At the transition-state theory on RPBE with r2SCAN+rVV10's prefactor level, Cu adatom (single) on Cu(111), top layer Cu_3Zr in composition (remark: not checked against measurements; the added element's arrangement is assumed) shows a rate per path of hopping in the easiest direction (25 °C) of 8600 s⁻¹, a rate per path of hopping in the easiest direction (100 °C) of 500000 s⁻¹, a rate per path of hopping in the easiest direction (250 °C) of 5.2e+07 s⁻¹ and a rate per path of hopping in the easiest direction (400 °C) of 6.8e+08 s⁻¹.
According to detailed balance with unit sticking on RPBE//rev-vdW-DF2, CH3 on the mixed aluminum/cobalt-terminated CoAl (110) surface (remark: the same calculation in rev-vdW-DF2 missed its lab check on binding energies) has a log10 of the desorption rate constant in s⁻¹ (200 °C) of -0.7, a log10 of the desorption rate constant in s⁻¹ (300 °C) of 2.3 and a log10 of the desorption rate constant in s⁻¹ (400 °C) of 4.4.
According to r2SCAN+rVV10, a surface O atom (bonded to Zn, and to Ta of the adsorbate; 0.3 Å below the adsorbate-free surface's top heavy atom) beside reacted Ta(NMe2)5 (split into C8H24N4Ta (on Ga and O) and C2H6N (on Ga)) on bare amorphous InGaZnO4 (coverage 0.86 per nm²) (remark: one small patch, and a learned potential made the glass; other products may be lower) has a bond length O-Zn of 1.96 Å and a bond length O-Ta (to the adsorbate) of 1.89 Å.
At the transition-state theory on rev-vdW-DF2//r2SCAN+rVV10 level, the reaction HfCp(NMe2)3 → C11H22HfN3* + H* (by C-H scission; HfCp(NMe2)3 = (cyclopentadienyl)tris(dimethylamido)hafnium) at a full inhibitor layer of 1-hexyne (bound by BuCCH → C6H9* + ½ H2; 6.3 per nm²), less one molecule per cell, on pristine Ru(0001) (10 Pa gas pressure, 1.57 nm² cell) (remark: not checked against measurements; from a constrained structure, not a true saddle; the final products' energy is unknown; with estimated vibrations) shows a log10 of the net rate per site in s⁻¹, ignoring competing reactions (150 °C) of -64.4, a log10 of the net rate per site in s⁻¹, ignoring competing reactions (250 °C) of -53.5 and a log10 of the net rate per site in s⁻¹, ignoring competing reactions (350 °C) of -46.0.
According to r2SCAN on HSE06 geometries, a lanthanum dopant on an aluminum site (La_Al) in α-Al2O3 (space group R-3c, No. 167) (charge +2, spin 1, about C1 symmetry, nucleus: O with 3 Al at 1.88 to 2.00 Å and 1 O at 2.12 Å, with the most spin, mean of 2 alike) (remark: in a test radical the isotropic part was over 25% off the all-electron value) has an isotropic ¹⁷O hyperfine coupling a of -38.6 MHz and an axial ¹⁷O hyperfine coupling b (A∥ = a + 2b) of -39.5 MHz.
According to binary-encounter-Bethe (BEB) theory on Hartree-Fock orbitals with an ωB97M-V threshold, gaseous Ni(EtCp)F (name: (ethylcyclopentadienyl)fluoronickel) (remark: not checked against measurements; its ionization threshold is unsure; Hartree-Fock's electronic state may differ from DFT's) has an electron-impact ionization rate coefficient (Maxwellian electrons, kT = 2 eV) of 4.4e-16 m³/s, an electron-impact ionization rate coefficient (Maxwellian electrons, kT = 3 eV) of 3.2e-15 m³/s, an electron-impact ionization rate coefficient (Maxwellian electrons, kT = 5 eV) of 2e-14 m³/s and an electron-impact ionization rate coefficient (Maxwellian electrons, kT = 10 eV) of 1.1e-13 m³/s.
According to rev-vdW-DF2, CN on the mixed cobalt/silicon-terminated CoSi2 (110) surface (remark: this method missed its lab check) has a formation energy (against CH4(g), NH3(g) and H2(g)) of 2.38 eV.
At the ωB97M-V//ωB97X-D3(BJ) level, the gas-phase dissociation Rh(NMe2)2⁻ → Rh(NMe2) + NMe2⁻ (remark: not checked against measurements; a ground state's spin is unsure; spin-contaminated) shows a dissociation energy at 0 K of 3.09 eV.